Simulation summary

Calculations on a Zn atom (neighbours O at 1.90, 1.91 and 2.03 Å; H at 1.80 Å; nearest metal Ga at 3.07 Å; 1.8 Å from the defect) at an O vacancy holding one H (charge +1; as H on metal; the missing O was bonded to 1 In, 1 Ga and 1 Zn; nearest metals Zn at 1.9 Å, Ga at 2.0 Å, In at 2.2 Å, Ga at 2.6 Å and Ga at 2.9 Å) in InGaZnO$_{4}$ in the amorphous state with HSE06 ΔSCF on r2SCAN geometries (remark: not checked against measurements; a learned potential made the glass; without the cell's charged background, about 0.2 eV higher per unit of positive charge) yield a Zn 2p XPS binding energy shift vs. the mean over Zn atoms in the defect-free film of 0.22 eV.

Calculations on interstitial Na in o-HfO$_{2}$ (Pca2$_{1}$, #29) with r²SCAN yield a nearest-neighbour Na–O distance, charge state +1 of 1.99 Å.

Calculations on the gas-phase reaction InMe2(CH2Ph) → InMe2 + CH2Ph with ωB97M(2)//PBE0-D3(BJ) (remark: not checked against measurements) yield a BDE_298 of 225.0 kJ mol⁻¹.

With PBEsol + Boltzmann transport with a constant mean free path, we obtain for Y$_{3}$Ni$_{4}$B$_{4}$C$_{3}$ (I4/mmm, #139) (crystal structure from r2SCAN) (remark: not checked against measurements) a [ρ(B) − ρ(0)]/ρ(0) (orbital, B ⊥ J, mean of three axes, Bλ = 100 T nm) of 3.9 %, a [ρ(B) − ρ(0)]/ρ(0) (orbital, B ⊥ J, mean of three axes, Bλ = 1000 T nm) of 80 %, a relative resistivity change from orbital motion in a longitudinal magnetic field, averaged over three axes at Bℓ = 100 T nm of 1.7 % and a relative resistivity change from orbital motion in a longitudinal magnetic field, averaged over three axes at Bℓ = 1000 T nm of 20 %.

With PBEsol on rescaled r2SCAN geometries, we obtain for a self-supporting film (orientation (100), thickness 0.76 nm) of Rh (Fm$\bar{3}$m, #225) (thickness: 4 atomic layers, top-side adsorbate: ordered F at 6.9 atoms/nm², temperature: 300 K, transport direction: [011]) (remark: not checked against measurements; functionals differ widely on its moments) a width-normalised ballistic conductance for a chemical potential shift of -0.2 eV of 16.9 G₀/nm, a width-normalised ballistic conductance for a chemical potential shift of -0.1 eV of 15.8 G₀/nm, a width-normalised ballistic conductance for a chemical potential shift of +0.1 eV of 11.8 G₀/nm and a width-normalised ballistic conductance for a chemical potential shift of +0.2 eV of 11.3 G₀/nm.

With r2SCAN-D4/SMD//B3LYP-D4 with no outer waters, we obtain for the aqueous conversion of [La(H2PO4)(H2O)8]²⁺ (tricapped trigonal prismatic, singlet, ligand bound by 1 phosphoryl O, protonated at phosphoryl O ×2) to [La(H2PO4)(H2O)8]²⁺ (tricapped trigonal prismatic, singlet, ligand bound by 1 phosphoryl OH, protonated at coordinated phosphoryl O and phosphoryl O) (ligand, in any protonation state: phosphate) (remark: not checked against measurements) a change in standard Gibbs free energy at 25 °C of 13.4 kJ mol⁻¹.

With r2SCAN + Landauer transport, we obtain for the Σ19 (532)[-111] symmetric tilt grain boundary in bcc Mo (remark: this method missed its lab check; may not be converged) an ASR (area-specific resistance) of 0.766 fΩ m², a mean electron reflection probability of 47.8 % and an area-normalized Landauer conductance of 0.6242 ×10¹⁵ S/m².

Calculations on electron attachment to an isolated Si(SiH$_{3}$)$_{2}$ molecule with dissociation into neutral Si(SiH$_{3}$) and the SiH$_{3}$⁻ anion with CCSD(T)//ωB97X-D3(BJ) (remark: not checked against measurements) yield a thermodynamic energy threshold E$_{thr}$ at 0 K of 1.28 eV.

Calculations on the recoil ejection of SiF from the surface of Si(111):H (1 H per top Si) after H → F exchange at 5.2 sites/nm² (1.15 nm² cell, 0 K, initial velocity along the outward normal given to the whole SiF unit, which is anchored by 3 Si-Si bonds and whose Si sits 1.62 Å below the top atom) with r2SCAN molecular dynamics (remark: not checked against measurements) yield an outward translational energy of desorbed SiF (estimated, 7.459 eV recoil) of 0.00 eV, an outward translational energy of desorbed SiF (estimated, 7.869 eV recoil) of 0.43 eV and an outward translational energy of desorbed SiF (estimated, 8.944 eV recoil) of 1.61 eV.

With ωB97M-V/SMD//B3LYP-D4, we obtain for Si–C bond cleavage in the SiC or SiCO cluster model Si(OH)$_{3}$-CH$_{2}$SiH$_{3}$ by OH⁻ in aqueous solution (1 further explicit water, etchant at 1 mol/L, associative path) (remark: this method missed its lab check; with so few waters the separated reactants lie too high, so the etchant seems too reactive) a reactant complex (RC) electronic energy relative to infinitely separated reactants of -79.5 kJ mol⁻¹, a ΔE$_{elec}$ of TS1 (Si–O formation, H transfer) vs. separated reactants of -32.3 kJ mol⁻¹, an electronic energy of the intermediate adduct with respect to the isolated reactants of -60.5 kJ mol⁻¹, an electronic energy ΔE$_{el}$ of the second TS (H transfer with rupture of the Si–C bond) referenced to the infinitely separated reactants of 17.5 kJ mol⁻¹ and a product complex (PC) electronic energy relative to infinitely separated reactants of -152.4 kJ mol⁻¹.

Calculations on the etch step (*N)SiF3 + HCl(g) → *NH + SiClF3(g) (HCl breaking the last Si-N back bond; once the site has reacted with 2 HF; the site also has a dative bond to *NH2) on β-Si$_{3}$N$_{4}$(0001) passivated by 6.0 NH$_{2}$ and 6.0 NH per nm² (cell area 1.50 nm²) with r2SCAN+rVV10 yield a new N–H bond length in the product of 1.01 Å.

Calculations on the reaction Al(CH3)* → Al* + CH3* on Al-terminated Al3Ta(110) with rev-vdW-DF2 yield an Al-C bond length in the transition state (breaking bond) of 2.16 Å, an abs(ν$_{imag}$) at the TS, rigid slab of 106 cm^-1, a q$_{ads}$(TS), net Bader charge of -0.34 e and a ΔE$_{ZPE}$‡ for the forward reaction of -0.03 eV.

Calculations on an N atom (in C2H6N; bonded to 2 C, and to Ir of the surface) of reacted ZrCp(NMe2)3 (split into C9H17N2Zr (on Ir) and C2H6N (on Ir)) on clean Ir(111) (adsorption density 0.98 nm⁻²) with RPBE ΔSCF on r2SCAN+rVV10 geometries (remark: its lab check passed, but had no case like this; other products may be lower) yield an E$_{B}$(N 1s) (E$_{F}$ = 0, calibrated to one experimental line) of 397.60 eV.

Calculations on interstitial H in amorphous In-Zn oxide (In:Zn = 1:3) (mean over samples) with HISS + transition-state theory with r2SCAN prefactors (remark: a learned potential made the glass; the activation energy is too high, to judge by measurements) yield an activation energy for defect diffusion (charge +1, 100–400 °C) of 1.36 eV.

With ωB97M-V//r2SCAN+rVV10, we obtain for the reaction GeH2(g) + H* → GeH3* (insertion in a surface bond) at a surface Ge atom next to Ge on Si(001) surface with a 2×1 surface unit cell and H termination (surface supercell of 2.36 nm²) (remark: not checked against measurements) an E$_{a}$ from the adsorbed state of 0.31 eV, an E$_{TS}$ relative to separated reactants of -0.57 eV, a reverse barrier relative to an intermediate state of 1.58 eV and an overall reaction barrier, maximum energy rise from any state to a subsequent state of 0.31 eV.

Calculations on a pseudomorphic Cu overlayer on clean TiN(100) with GGA-PBEsol (remark: the same calculation in r2SCAN+rVV10 missed its lab check on wetting) yield a film growth energy per atom for ML 1 with unstrained bulk metal as the reference (negative sign = wetting) of 1.07 eV, a formation energy per atom of monolayer 2 relative to the unstrained bulk metal of -0.24 eV, a formation energy per atom of monolayer 3 relative to the unstrained bulk metal of 0.09 eV, a Δγ for the first monolayer, bulk-metal reference of 1.92 J/m2 and a monolayer binding energy per adatom, relative to atoms in vacuum, for the first ML (> 0 if bound) of 3.01 eV.

Calculations on Ba-substituted Pbca ZrO$_{2}$ (antipolar orthorhombic), Ba/(all cations) = 3.12%, compensating O vacancy site fraction = 1.56% (cell and ions relaxed to zero stress, single Zr$_{31}$BaO$_{63}$ SQS cell) with r²SCAN (remark: not checked against measurements) yield an E − E_Pca2_1 of -11.2 meV per formula unit.

Calculations on F⁻-induced Si–Ge bond scission in the SiGe model cluster SiF$_{3}$-GeH$_{3}$ in water (3 extra explicit H2O, [etchant] = 1 M, associative pathway) with PBE0-D3(BJ)/SMD//B3LYP-D4 (remark: this method missed its lab check; no saddle was found, so a constrained structure stands in for it; in ωB97M-V/SMD it lies below a neighboring minimum, so is no barrier from that side) yield a Gibbs free energy of the first transition state (Si-F bond formation) relative to the separated reactants at 25 °C of 33.4 kJ mol⁻¹.

With rev-vdW-DF2//r2SCAN+rVV10, we obtain for (1-ethyl-1,4-cyclohexadiene)(ethylbenzene)ruthenium adsorbed on a full inhibitor layer of bis(dimethylamino)dimethylsilane (bound by SiMe2(NMe2)2 → SiC6H17N2* + ½ H2; 1.9 per nm²), less one molecule per cell, on clean Ru(0001) (supercell area of 1.57 nm²) (remark: not checked against measurements) a molecular adsorption energy, E(surface + molecule) − E(surface) − E(molecule) of -1.20 eV.

Calculations on gas-phase silyl group transfer between SiBr$_{4}$ and SiH$_{4}$ producing SiH$_{3}$SiBr$_{3}$ and HBr with transition-state theory with Eckart tunneling on CCSD(T)//ωB97X-D3(BJ) (remark: not checked against measurements; its basis overbinds saddles with such heavy atoms, so the barrier is probably too low) yield a log₁₀[k$_{∞}$(100 °C)/(cm³ molec⁻¹ s⁻¹)] of -48.6, a log₁₀[k$_{∞}$(200 °C)/(cm³ molec⁻¹ s⁻¹)] of -41.0, a log₁₀[k$_{∞}$(300 °C)/(cm³ molec⁻¹ s⁻¹)] of -35.9 and a log₁₀[k$_{∞}$(400 °C)/(cm³ molec⁻¹ s⁻¹)] of -32.3.

With r2SCAN+rVV10, we obtain for Be-doped wurtzite ZnO with Be on 25% of cation sites ((0001)-oriented film at +2% biaxial strain, single Zn$_{36}$Be$_{12}$O$_{48}$ special quasirandom structure) (remark: not checked against measurements) an open-circuit LA velocity along c, v$_{L}$^D of 6.78 km s⁻¹.

Calculations on a substitutional Ga impurity in diamond (C) (spin magnetic moments of 1 and 0 μB in charge states 0 and -1, respectively) with DD-r2SCAN (remark: from an extrapolated curve; such barriers missed their lab check, and real ones can be far lower) yield a ΔE$_{b}$ for hole capture, q = -1 (classical, from potential energy curves along the configuration coordinate) of 1.19 eV.

Calculations on the Cl-loss channel forming TaF⁻ in DEA to gaseous TaFCl with ωB97M-V//ωB97X-D3(BJ) (remark: not checked against measurements; a ground state's spin is unsure) yield a thermodynamic energy threshold E$_{thr}$ at 0 K of 4.27 eV.

With HSE06 on r2SCAN geometries, we obtain for an O atom (neighbours Ga at 1.79 Å (which has 3 O), Zn at 1.96 Å (4 O), Zn at 2.00 Å (4 O); 2.65 Å from the defect) at an O vacancy (charge +1; the missing O was bonded to 2 Ga and 1 Zn; nearest metals Ga at 1.6 Å, Ga at 2.0 Å, Zn at 2.3 Å, Zn at 3.5 Å and Ga at 3.6 Å) in amorphous 1:1:2 indium-gallium-zinc oxide (remark: a learned potential made the glass; this form is never the stable one in HSE06) a N$_{s}$↑ − N$_{s}$↓ in the atom's PAW sphere of 0.004 electrons and a p-orbital spin population in the atom's PAW sphere of 0.063 electrons.